DFT results

crystal  symmetry  case  theory  remark  result
2H-SiC  P6_3mc, No. 186  Be replacing Si, 1 in 24  r²SCAN  -  cell length a 3.069 Å; length of lattice vector c 5.055 Å; mean dopant–neighbour distance over the 4 closest atoms 1.901 Å; per-atom volume change ΔV/V0 -0.255 %
Ba2PtNi  R3m, No. 160  neutral Ba vacancy (site 2 of 2), 28-atom cell  r2SCAN+rVV10  -  near-Fermi-level density of states (DOS, window half-width ≈ 0.4 eV) 0.662 states/eV per atom; spin polarization near EF -3.73 %; net magnetic moment of the simulation cell (spin only) 2.497 μ_B; largest local spin magnetic moment μ_spin 0.462 μ_B
BaZnIn  C2/m, No. 12  -  HSE  -  theoretical bandgap energy 0.00 eV
Sc2RuCo(110)  Fm-3m, No. 225  11.0 Å film  PET-OMat-S (machine-learned potential)  -  surface energy per unit area 1.73 J/m2
MgCd7Te8  R3m, No. 160  Se replacing Te (site 2 of 8), 1 in 24  r²SCAN  -  energy of substitution -0.31 eV
Co2Pt3Cu(110)  P4/mmm, No. 123  7.6 Å film  r²SCAN  doubtful: it includes the strain energy of another functional's geometry  surface energy per unit area 2.11 J/m2
Sc3Ti2TaN6  C2/m, No. 12  -  r²SCAN  -  near-Fermi-level density of states (DOS, window half-width ≈ 0.4 eV) 0.326 states/eV per atom
MnPd14Cu  P4/mmm, No. 123  neutral Pd vacancy (site 3 of 5), 32-atom cell  MS0  -  near-Fermi-level density of states (DOS, window half-width ≈ 0.4 eV) 1.095 states/eV per atom; spin polarization near EF -14.27 %; net magnetic moment of the simulation cell (spin only) 17.39 μ_B; largest local spin magnetic moment μ_spin 4.169 μ_B
In2Ga5P2As5  Cm  neutral In-on-As antisite (site 1 of 5), 42-atom cell, from the pure elements  HSE  doubtful: it includes the strain energy of another functional's geometry  defect formation energy 3.34 eV
ZrCu2Sn  P63/mmc  Sc substituting for Zr, 1 in 8  SevenNet-l3i5 (machine-learned potential)  -  energy of substitution -0.39 eV
TiV2Cr  P4/mmm, No. 123  neutral Cr on the Ti site, 32-atom cell  HSE  -  near-Fermi-level density of states (DOS, window half-width ≈ 0.4 eV) 1.000 states/eV per atom
La8SiSb5  I-4, No. 82  neutral La vacancy (9-fold site), 28-atom cell  HSE  -  near-Fermi-level density of states (DOS, window half-width ≈ 0.4 eV) 0.688 states/eV per atom
Cr5Fe3  Cmmm  (010) surface, 9.9 Å film  r²SCAN  doubtful: the reference from which the result counts may be unsound  surface energy per unit area 2.05 J/m2
Ga5AlP2As4  P3m1, No. 156  neutral interstitial P, 36-atom cell, from the pure elements  HSE  doubtful: it includes the strain energy of another functional's geometry  defect formation energy 3.12 eV
cubic HfV2O7  Pa-3, No. 205  Bi replacing vanadium, 1 in 8  HSEsol  -  theoretical maximum gap around the Fermi energy 3.608 eV; theoretical energy separation between the highest filled and lowest empty states 3.608 eV
BaO  -  (10-10)-oriented slab, about 8 Å thick, with Sr for the outermost Ba  HSE  -  theoretical bandgap energy 2.72 eV
TlSe-type InGaTe2  I4/mcm, No. 140  Se replacing Ga, 1 in 8  r²SCAN  -  energy of substitution 2.49 eV
WIr5Al4  P4/mmm, No. 123  -  rev-vdW-DF2  -  near-Fermi-level density of states (DOS, window half-width ≈ 0.2 eV) 0.244 states/eV per atom
La2PbI2  P-3m1, No. 164  2D sheet, 3 layers  r2SCAN+D3(BJ)  -  electron effective mass m* 0.30 m₀
RhCo5Ni2(100)  Pmmn, No. 59  10.1 Å film  r²SCAN  doubtful: it includes the strain energy of another functional's geometry  surface energy per unit area 2.20 J/m2
CsAcCl4  Fd-3m  -  HSE  -  theoretical bandgap energy 4.96 eV
In6Se3S2  C2/m  neutral In vacancy (next to 3 S), 33-atom cell, from the pure elements  MACE-MPA-0 (machine-learned potential)  -  defect formation energy 0.40 eV
Ca4N2ClI(11-20)  R-3m, No. 166  5.5 Å film  SOGGA  -  ionization potential 3.02 eV
PdPtGe  P4/nmm  (100) surface, 3.8 Å film  GGA-PBEsol  doubtful  near-Fermi-level density of states (DOS, window half-width ≈ 0.2 eV) 0.424 states/eV per atom
TiNbCo5Al  Pmm2, No. 25  -  r²SCAN  -  near-Fermi-level density of states (DOS, window half-width ≈ 0.4 eV) 0.757 states/eV per atom
Si4C  Imm2, No. 44  Bi replacing Si (site 2 of 5), 1 in 40  r2SCAN+SOC  -  near-Fermi-level density of states (DOS, window half-width ≈ 0.4 eV) 0.098 states/eV per atom
stannite-type Cu2HgGeTe4  -  neutral interstitial Ge, 32-atom cell  GGA-PBEsol  -  greatest distance moved by any host atom 2.060 Å
Mg2TiAu3(101)  P4/mmm, No. 123  6.0 Å film  r²SCAN  -  largest local spin magnetic moment μ_spin 0.986 μ_B
Ni2PtAuBi6  Pm, No. 6  -  HSE  -  theoretical bandgap energy 0.00 eV
W3Ta2MoAl2  Pm  -  r²SCAN  doubtful: the average over energy may be far from the value at the Fermi level itself, and can even change the other way  near-Fermi-level density of states (DOS, window half-width ≈ 0.4 eV) 0.601 states/eV per atom
La3Ni2Ge2(100)  Immm, No. 71  10.6 Å film  BEEF-vdW  -  near-Fermi-level density of states (DOS, window half-width ≈ 0.2 eV) 0.807 states/eV per atom
LiLa3Ti4O12  Cm, No. 8  neutral La vacancy (11-fold site), 40-atom cell, from the pure elements  GGA-PBEsol  -  defect formation energy 4.21 eV